CdCl2 in R-3m, sheet, 2 layers
functional: LDA
electron effective mass: 0.39 mₑ